Calculated properties

Within r2SCAN+rVV10, the reaction Si-CH3 + CH3OH → Si-OCH3 + CH4 of one molecule with one Si-CH3 bond in carbon-doped oxide (SiCOH) with one CH3 for every three Si (amorphous Si30C10O55H30 model) (for one 1.83 Å Si–C bond selected for low transition-state energy, attacked Si coordinated by 3 O and 1 C, leaving C by 3 H and 1 Si, at 108°, 112° and 113° to the breaking bond) (remark: this method missed its lab check on reaction energies; the glass is a bond-switching model) is found to have a free energy of reaction (each gas at 1 bar, with the by-product removed to the gas, 25 °C) of -1.22 eV, a free energy of reaction (each gas at 1 bar, with the by-product removed to the gas, 400 °C) of -1.11 eV and a free energy of reaction (each gas at 1 bar, with the by-product removed to the gas, 900 °C) of -0.95 eV.
The reaction Sc-O + HF → Sc-F + H-O of one molecule with one Sc-O bond in Sc2O3 in non-crystalline form (one reaction site selected for a low transition state, bond length 2.18 Å, 7 O on the attacked Sc, 4 Sc on the leaving O, angles to that bond at O of 98°, 104° and 143°) was studied in r2SCAN+rVV10 (remark: this method missed its lab check on reaction energies; a learned potential made the glass; other bonds change too; the search is unsure in glasses with a metal; the molecule falls apart with no barrier; the attacked bond doesn't fully break), where its free energy of reaction (each gas at 1 bar, 25 °C) equals -0.81 eV, its free energy of reaction (each gas at 1 bar, 400 °C) equals -0.22 eV and its free energy of reaction (each gas at 1 bar, 900 °C) equals 0.54 eV.
Within r2SCAN+rVV10, the reaction Si-C + HCl → Si-Cl + H-C of one molecule with one Si-C bond in amorphous hydrogenated silicon carbide (a-SiC:H) containing 42 at.% hydrogen (Si40C44H60 model) (one reaction site selected for a low transition state, bond length 1.9 Å, 4 C on the attacked Si, 4 Si on the leaving C, angles to that bond at C of 84°, 104° and 136°) (remark: this method missed its lab check on reaction energies; the glass is a bond-switching model) is found to have a free energy of reaction (each gas at 1 bar, 25 °C) of 0.58 eV, a free energy of reaction (each gas at 1 bar, 400 °C) of 1.19 eV and a free energy of reaction (each gas at 1 bar, 900 °C) of 1.98 eV.
Within r2SCAN+rVV10, the reaction Nb-O + HF → Nb-F + H-O of one molecule with one Nb-O bond in amorphous Nb2O5 (at one 2 Å bond picked as typical, with the attacked Nb bonded to 6 O, and the leaving O to 2 Nb at an angle of 163° to the bond) (remark: this method missed its lab check on reaction energies; a learned potential made the glass; other bonds change too; the search is unsure in glasses with a metal; the attacked bond doesn't fully break) is found to have a free energy of reaction (each gas at 1 bar, 25 °C) of -0.36 eV, a free energy of reaction (each gas at 1 bar, 400 °C) of 0.20 eV and a free energy of reaction (each gas at 1 bar, 900 °C) of 0.91 eV.
The reaction Si-O + NH3 → Si-NH2 + H-O of one molecule with one Si-O bond in amorphous ZrSiO4 (at one 1.68 Å bond picked as typical, with the attacked Si bonded to 4 O, and the leaving O to 2 Si and 1 Zr at angles of 87° and 123° to the bond) was studied in r2SCAN+rVV10 (remark: this method missed its lab check on reaction energies; a learned potential made the glass; other bonds change too; the search is unsure in glasses with a metal), where its free energy of reaction (each gas at 1 bar, 25 °C) equals 1.49 eV, its free energy of reaction (each gas at 1 bar, 400 °C) equals 2.15 eV and its free energy of reaction (each gas at 1 bar, 900 °C) equals 3.00 eV.